DFT (PBEsol) gives Cu substituting for Al at the Σ5 (210)[001] symmetric tilt grain boundary in CsCl-type RuAl (0.84 solute atoms per nm²) (remark: not checked against measurements) a segregation energy at the most favorable site relative to the corresponding bulk RuAl site, negative if segregating of -0.53 eV.